Computed values

When Hf (P63/mmc) (in tension along [2-1-10], other stresses relaxed) is calculated with r2SCAN, the shortest interatomic distance d(Hf–Hf) at the highest stress for pairs that were neighbours before straining is 3.1 angstrom and the maximum Hf-Hf distance at maximum stress among pairs that are neighbors at zero strain is 3.42 angstrom.